Calculated properties

Formula & Space group & System & Theory & Remark & Result \\
\hline
Li2KSbSe2S2 & Fmm2 & - & DFT-LDA & doubtful: it includes the strain energy of another functional's geometry & ΔH_mix relative to KLi2SbSe4 (I-42m) and KLi2SbS4 (I-42m) 5.315 meV atom⁻¹ \\
NaAgF6 & R-3 & -1% uniaxial strain along [1-100] & r²SCAN & - & lowest Γ-point phonon frequency excluding acoustic modes (imaginary reported as negative) 92.92 cm-1; one-third of the trace of the high-frequency dielectric tensor 2.727; orientationally averaged refractive index in the long-wavelength limit 1.651 \\
Sn3GeSe8 & C2 & - & WC & - & theoretical band gap 0.89 eV \\
La3Sb2Se & P-3m1 & - & r²SCAN & - & (ρλ)_c 39.57 10⁻¹⁶ Ω m² \\